Compound, Symmetry, Theory, Remark, Result, measured
ErAgTe2, P3m1, HSE06, 4f levels left out, calculated smallest direct gap 2.51 eV; calculated band gap including spin-orbit coupling 1.51 eV, -
chalcopyrite zinc silicon diarsenide, I-42d, r²SCAN+rVV10, -, calculated smallest direct gap 1.36 eV, "smallest direct gap 2.13 eV (chalcopyrite, 300 K, A transition, pseudodirect material)"
Ca2Ge3O8, C2/m, HSE06, -, calculated smallest direct gap 5.35 eV; calculated band gap including spin-orbit coupling 5.03 eV, -
MgSb2(PO4)2(OH)2, P1, r2SCAN, -, calculated smallest direct gap 4.04 eV, -
ZnSnSbAs, Cc, r²SCANh, -, calculated smallest direct gap 0.58 eV; theoretical density 5.63 g/cc; energy above the convex hull of competing phases 13 meV atom⁻¹, -
ZnAlSbTe, Pmn21, HSE06, -, calculated smallest direct gap 2.11 eV; calculated band gap including spin-orbit coupling 1.89 eV; theoretical density 4.86 g/cc; energy above the convex hull of competing phases 11 meV atom⁻¹, -
Bi2Sn2S5, P-3m1, HSE06+D3, -, calculated smallest direct gap 0.69 eV; calculated band gap including spin-orbit coupling 0.16 eV; theoretical density 6.22 g/cc; energy above the convex hull of competing phases 70 meV atom⁻¹, -
ZnInGaSe4, I-4, HSE06, -, calculated smallest direct gap 2.17 eV; calculated band gap including spin-orbit coupling 2.03 eV, -
Na2ZnCl2F2, I4/mmm, HSE06, -, calculated smallest direct gap 6.12 eV, -
BaSnS2, P21/c, HSE06, -, calculated smallest direct gap 2.55 eV; calculated band gap including spin-orbit coupling 2.36 eV, band gap 2.4 eV (monoclinic)
CuCdAlTe3, C2221, HSE06, -, calculated smallest direct gap 1.89 eV; calculated band gap including spin-orbit coupling 1.65 eV; theoretical density 5.39 g/cc; energy above the convex hull of competing phases 14 meV atom⁻¹, -
TiSn2O6, P42/mnm, HSE06, -, calculated smallest direct gap 3.54 eV; calculated band gap including spin-orbit coupling 3.54 eV, -
Y6Bi17TiO36, P1, HSE06, -, calculated smallest direct gap 1.87 eV, -
Ca2BiCrO6, Cmc21, r²SCAN+U, -, calculated smallest direct gap 0.73 eV, -
LiBa3Zn4ScSi4TeO20, C2, HSE06, -, calculated smallest direct gap 5.27 eV, -
CaSc2O4 (calcium scandium oxide), Fd-3m, HSE06, -, calculated smallest direct gap 5.81 eV; theoretical density 3.46 g/cc; energy above the convex hull of competing phases -5 meV atom⁻¹, CaSc2O4 (Pnma): density 3.89 g/cm³